AlN (F-43m), Sb on N's site at the intrinsic stacking fault on (111), charge 0; r2SCAN (VASP) (remark: not checked against measurements; no larger than its uncertainty); change in the fault energy per 1% of sites (of the N sites, estimated for a dilute random solution): 0.3 mJ/m²